| Crystal | Space group | Functional | Result |
|---|---|---|---|
| MnKClF₂ | P4/mmm, no. 123 | r2SCAN+U | valence-band hole effective mass within the ab plane 4.2 m_0 |
| Bi₂In₂Cs₂O | C2/m, no. 12 | r2SCAN+rVV10 | m*h,b 0.68 m_0; hole mass 14° off the c-axis 0.80 m_0; mh* (14° from a*) 1.9 m_0 |
| Fr2LiCrF6 | P-3m1 | r2SCAN+U | valence-band hole effective mass within the ab plane 36 m_0; effective hole mass along the crystallographic c axis 14 m_0 |
| MoPbP₂O₈ | C2/c, no. 15 | r2SCAN+U | mh* (15° from a*) 2.6 m_0 |